Calculated properties

According to r2SCAN meta-GGA, hexagonal AuBaP (space group P6$_3$/mmc) has a compression modulus of 64 GPa.
According to r2SCAN meta-GGA, ilmenite-type MgNaCl$_3$ has a compression modulus of 32 GPa.
According to r²SCAN+rVV10, KBOS (space group Cc) has a compression modulus of 31 GPa.
At the r2SCAN meta-GGA level, hexagonal Al$_3$CoGd$_2$ (space group P6$_3$/mmc) shows a compression modulus of 79 GPa.
At the r2SCAN meta-GGA level, orthorhombic CuTi$_2$ScB$_4$ (space group Pmm2) shows a compression modulus of 180 GPa.
At the r2SCAN meta-GGA level, tetragonal Pt$_3$NiS$_4$ (space group P4$_2$/m) shows a compression modulus of 157 GPa.
At the r2SCAN meta-GGA level, orthorhombic NaBC$_5$ (space group Imm2) shows a compression modulus of 123 GPa.
At the r²SCAN+rVV10 level, orthorhombic Bi$_2$TlNaK$_2$ (space group Ibam) shows a compression modulus of 18 GPa.
At the r2SCAN meta-GGA level, hexagonal Zr$_2$SbP (space group P6$_3$/mmc) shows a compression modulus of 121 GPa.
At the GGA-PBE level, CeB2 (space group P6/mmm) shows a compression modulus of 151 GPa.
According to r²SCAN+rVV10, orthorhombic Sn$_2$IF$_3$ (space group Cmcm) has a compression modulus of 25 GPa.
At the r²SCAN+rVV10 level, 1T-HfS2 (space group P-3m1) shows a compression modulus of 39 GPa. Experiment gives it a bulk modulus of 31.9 GPa.
At the r2SCAN meta-GGA level, ThCr2Si2-type Ru$_2$BaAs$_2$ shows a compression modulus of 85 GPa.
At the r2SCAN meta-GGA level, tetragonal UAsSe (space group P4/nmm) shows a compression modulus of 83 GPa. Experiment gives UAsSe (P4/nmm) a bulk modulus of 99 GPa.
At the r2SCAN meta-GGA level, cubic PtGeTe (space group P2$_1$3) shows a compression modulus of 121 GPa.
According to r2SCAN meta-GGA, cubic Os$_2$TaLu (space group Pm-3m) has a compression modulus of 221 GPa.
According to GGA-PBE, BaDy₂NiO₅ (space group No. 71) has a compression modulus of 134 GPa.
At the r²SCAN+rVV10 level, hexagonal BiAgK$_2$ (space group P6$_3$/mmc) shows a compression modulus of 20 GPa.
According to r2SCAN meta-GGA, EuIn (space group Pm-3m) has a compression modulus of 37 GPa.
At the r²SCAN+U level, FeAl3O6 (space group R32) shows a compression modulus of 245 GPa.
According to r2SCAN meta-GGA, hexagonal ZnIr (space group P6$_3$/mmc) has a compression modulus of 233 GPa.
According to r2SCAN meta-GGA, tetragonal BeScSi (space group I4$_1$md) has a compression modulus of 106 GPa.
According to r2SCAN meta-GGA, hexagonal WTi$_2$B$_2$P$_2$ (space group P6$_3$/mmc) (spin polarization neglected) has a compression modulus of 215 GPa.
At the r2SCAN meta-GGA level, orthorhombic RuNbGe (space group Pnma) (spin polarization neglected) shows a compression modulus of 219 GPa.
According to GGA-PBE, orthorhombic AlCrGdB$_6$ (space group Imm2) has a compression modulus of 202 GPa.
At the r²SCAN+U level, orthorhombic MnO$_2$ (space group Pnma) shows a compression modulus of 217 GPa. When MnO2 (pyrolusite, P42/mnm) is measured, the bulk modulus is 260 GPa (isothermal).
According to r2SCAN meta-GGA, hexagonal Nb$_2$Li$_3$B$_6$ (space group P-6m2) has a compression modulus of 71 GPa.
At the GGA-PBE level, hexagonal Al$_2$FeZr$_6$ (space group P-62m) shows a compression modulus of 105 GPa.
According to r2SCAN meta-GGA, cubic InMgLi$_2$ (space group Fm-3m) has a compression modulus of 33 GPa.
At the r2SCAN meta-GGA level, monoclinic BeLi$_2$O$_2$ (space group P2$_1$/c) shows a compression modulus of 84 GPa.
According to r²SCAN+rVV10, orthorhombic Mn$_5$Mg$_2$Na$_5$O$_{14}$ (space group Cmcm) has a compression modulus of 108 GPa.
At the r2SCAN meta-GGA level, tetragonal GdKF$_4$ (space group P4/mmm) shows a compression modulus of 67 GPa.